La4Si3 (I-43d), temperature: 600, bands: hse06, doping: 19 by r²SCAN's bands fitted to HSE06's (with spin-orbit coupling) -> band gap (+) or band overlap (−) of the band structure used, in HSE06 with SOC -0.27 eV
Cs2TiTe3 (Cmcm), temperature: 600, bands: hse06, doping: 21 by r²SCAN's bands fitted to HSE06's (with spin-orbit coupling) -> band gap (+) or band overlap (−) of the band structure used, in HSE06 with SOC 1.11 eV
PtGeTe (Pca21, No. 29), temperature: 300, bands: hse06, doping: 19 by r²SCAN's bands fitted to HSE06's (with spin-orbit coupling) -> band gap (+) or band overlap (−) of the band structure used, in HSE06 with SOC 0.32 eV
MgAgLuTe3 (P63mc, No. 186), temperature: 600, bands: hse06, doping: 19 by r²SCAN's bands fitted to HSE06's (with spin-orbit coupling) -> band gap (+) or band overlap (−) of the band structure used, in HSE06 with SOC 1.72 eV
ordered Cs0.5Rb0.5CdBr3 (R32, No. 155), temperature: 600, bands: hse06, doping: 21 by r²SCAN's bands fitted to HSE06's (with spin-orbit coupling) -> band gap (+) or band overlap (−) of the band structure used, in HSE06 with SOC 2.17 eV
Ca2LaGeN (P4/mbm), temperature: 300, bands: hse06, doping: 20 by r²SCAN's bands fitted to HSE06's (with spin-orbit coupling) -> band gap (+) or band overlap (−) of the band structure used, in HSE06 with SOC -0.09 eV
BiSbSe3S (Cm), temperature: 600, bands: hse06, doping: 19 by r²SCAN's bands fitted to HSE06's (with spin-orbit coupling) -> band gap (+) or band overlap (−) of the band structure used, in HSE06 with SOC 1.04 eV
Cu3CsO2 (P-3m1, No. 164), temperature: 600, bands: hse06, doping: 21 by r²SCAN's bands fitted to HSE06's (with spin-orbit coupling) -> band gap (+) or band overlap (−) of the band structure used, in HSE06 with SOC 2.75 eV
kesterite copper zinc germanium sulfide by r²SCAN's bands fitted to HSE06's (with spin-orbit coupling) -> band gap (+) or band overlap (−) of the band structure used, in HSE06 with SOC 2.00 eV
strontium peroxide (SrO2) (Pna21, No. 33) by r²SCAN's bands fitted to HSE06's (with spin-orbit coupling) -> band gap (+) or band overlap (−) of the band structure used, in HSE06 with SOC 5.42 eV
Cu4Ge3O8 (R-3m, No. 166), temperature: 600, bands: hse06, doping: 21 by r²SCAN's bands fitted to HSE06's (with spin-orbit coupling) -> band gap (+) or band overlap (−) of the band structure used, in HSE06 with SOC 2.02 eV
InTl3Te4 (I-42m, No. 121), temperature: 600, bands: hse06, doping: 20 by r²SCAN's bands fitted to HSE06's (with spin-orbit coupling) -> band gap (+) or band overlap (−) of the band structure used, in HSE06 with SOC 0.28 eV
SrSnBi2 (I-42d), temperature: 300, bands: hse06, doping: 20 by r²SCAN's bands fitted to HSE06's (with spin-orbit coupling) -> band gap (+) or band overlap (−) of the band structure used, in HSE06 with SOC -0.30 eV
ordered HfTe0.5SeS0.5 (P2/m, No. 10), temperature: 300, bands: hse06, doping: 20 by r²SCAN's bands fitted to HSE06's (with spin-orbit coupling) -> band gap (+) or band overlap (−) of the band structure used, in HSE06 with SOC 0.21 eV
hafnia (HfO2) (R-3, No. 148), temperature: 600, bands: hse06, doping: 21 by r²SCAN's bands fitted to HSE06's (with spin-orbit coupling) -> band gap (+) or band overlap (−) of the band structure used, in HSE06 with SOC 6.17 eV
AgP3Se6 (C2, No. 5) by r²SCAN's bands fitted to HSE06's (with spin-orbit coupling) -> band gap (+) or band overlap (−) of the band structure used, in HSE06 with SOC 1.38 eV